We ran r²SCAN on interstitial Cu in amorphous GeSe (Fermi level at mid-gap) (remark: not checked against measurements; a learned potential made the glass; no lower charge was tried) and found that its minimum-energy charge state q is -1 e.

We ran PBEsol on r2SCAN geometries on interstitial Cu in amorphous La2Hf2O7 (Fermi level at mid-gap) (remark: not checked against measurements; a learned potential made the glass) and found that its minimum-energy charge state q is 1 e.

We ran DD-PBE0 on r2SCAN geometries on interstitial Sr in amorphous InGaZnO4 (Fermi level at mid-gap) (remark: not checked against measurements; a learned potential made the glass) and found that its minimum-energy charge state q is 2 e.

When one In interstitial in hydrogenated amorphous silicon carbide, a-SiC:H, at 42% H (Fermi level at mid-gap) is calculated with HSE06 on r2SCAN geometries (remark: not checked against measurements; the glass is a bond-switching model; no lower charge was tried), the minimum-energy charge state q is 1 e.

When interstitial K in amorphous MgSiO3 (Fermi level at mid-gap) is calculated with r²SCAN (remark: not checked against measurements; a learned potential made the glass), the minimum-energy charge state q is 1 e.

We ran HSE06 on r2SCAN geometries on an interstitial Na atom in sp²-bonded a-BN (Fermi level at mid-gap) (remark: not checked against measurements; the glass is a bond-switching model) and found that its minimum-energy charge state q is 1 e.

We ran r2SCAN+rVV10 on r2SCAN geometries on interstitial Na in amorphous Y2O3 (Fermi level at mid-gap) (remark: not checked against measurements; a learned potential made the glass) and found that its minimum-energy charge state q is 1 e.

When one Al interstitial in phosphorus-doped silica glass with one P per eight Si (Fermi level at mid-gap) is calculated with DD-PBE0 on r2SCAN geometries (remark: not checked against measurements; the glass is a bond-switching model), the minimum-energy charge state q is 1 e.

When a single Ni atom inserted into an organosilicate glass network (SiCOH) with a 2:3 ratio of methyl groups to Si atoms (Fermi level at mid-gap) is calculated with r2SCAN+rVV10 on r2SCAN geometries (remark: not checked against measurements; the glass is a bond-switching model; a higher charge may be more stable), the minimum-energy charge state q is 1 e.

We ran HSE06 on r2SCAN geometries on an extra Tl atom in organosilicate glass (SiCOH) with CH2 as a quarter of its bridges (Fermi level at mid-gap) (remark: not checked against measurements; the glass is a bond-switching model) and found that its minimum-energy charge state q is 1 e.

We ran r2SCAN+rVV10 on r2SCAN geometries on an extra Ru atom in H-free amorphous silicon oxycarbide with 9% C (Fermi level at mid-gap) (remark: not checked against measurements; the glass is a bond-switching model) and found that its minimum-energy charge state q is 0.00 e.

When an added molybdenum atom in borosilicate glass with B:Si = 4:15 (Fermi level at mid-gap) is calculated with DD-PBE0 on r2SCAN geometries (remark: not checked against measurements; the glass is a bond-switching model), the minimum-energy charge state q is 1 e.

We ran r2SCAN+rVV10 on r2SCAN geometries on an extra Li atom in amorphous Zn2SiO4 (Fermi level at mid-gap) (remark: not checked against measurements; a learned potential made the glass) and found that its minimum-energy charge state q is 1 e.

We ran HSE06 on r2SCAN geometries on an extra Na atom in amorphous TiO2 (Fermi level at mid-gap) (remark: not checked against measurements; a learned potential made the glass) and found that its minimum-energy charge state q is 1 e.

We ran r2SCAN+rVV10 on r2SCAN geometries on a single In atom inserted into an organosilicate glass network (SiCOH) with a 2:3 ratio of methyl groups to Si atoms (Fermi level at mid-gap) (remark: not checked against measurements; the glass is a bond-switching model) and found that its minimum-energy charge state q is 1 e.

We ran HSE06 on r2SCAN geometries on interstitial Ru in amorphous Si2N2O (Fermi level at mid-gap) (remark: not checked against measurements; a learned potential made the glass; no lower charge was tried; the guest binds to a flaw of the glass in some cells) and found that its minimum-energy charge state q is 0.00 e.

When the In vacancy at the perfect screw dislocation in InP in F-43m (Burgers vector 1/2⟨110⟩, line along ⟨110⟩, core structure: glide set, reconstructed with a double period, one defect per 16.7 Å of line) is calculated with HSE06 on r2SCAN geometries (remark: not checked against measurements; a neighbour fills the vacancy at the core or in the bulk), the most stable charge state at the dislocation core with the Fermi level at mid-gap is 1 e, the equilibrium charge state q in the bulk for EF = E_VBM + Eg/2 is 1 e, the (+1/-1) transition level above the bulk valence band maximum for the defect at the dislocation core is 0.89 eV, the +3/+1 charge-state transition energy in the bulk crystal, away from the dislocation, referenced to the bulk valence band edge is 0.39 eV and the +1/-3 charge-state transition energy in the bulk crystal, away from the dislocation, referenced to the bulk valence band edge is 1.08 eV.

When an extra Ga atom in organosilicate glass (SiCOH) with CH2 as a quarter of its bridges (Fermi level at mid-gap) is calculated with PBEsol on r2SCAN geometries (remark: not checked against measurements; the glass is a bond-switching model), the minimum-energy charge state q is 1 e.

When interstitial Li in amorphous SrTiO3 (Fermi level at mid-gap) is calculated with HSE06 on r2SCAN geometries (remark: not checked against measurements; a learned potential made the glass), the minimum-energy charge state q is 1 e.

When Sr dissolved interstitially in amorphous silicon nitride SiN:H with 20% H (Fermi level at mid-gap) is calculated with r2SCAN+rVV10 on r2SCAN geometries (remark: not checked against measurements; the glass is a bond-switching model; no lower charge was tried; the guest binds to a flaw of the glass in some cells), the minimum-energy charge state q is 0.00 e.

We ran HSE06 on r2SCAN geometries on interstitial Li in amorphous GeO2 (Fermi level at mid-gap) (remark: not checked against measurements; a learned potential made the glass) and found that its minimum-energy charge state q is 1 e.

We ran HSE06 on r2SCAN geometries on an extra Cu atom in amorphous ZnSnO3 (Fermi level at mid-gap) (remark: not checked against measurements; a learned potential made the glass) and found that its minimum-energy charge state q is 2 e.

When an extra Mg atom in densified amorphous SiO2 (Fermi level at mid-gap) is calculated with PBEsol on r2SCAN geometries (remark: not checked against measurements; the glass is a bond-switching model), the minimum-energy charge state q is 2 e.

When La dissolved interstitially in a-Si:H with 10% H (Fermi level at mid-gap) is calculated with PBEsol on r2SCAN geometries (remark: not checked against measurements; a learned potential made the glass), the minimum-energy charge state q is 1 e.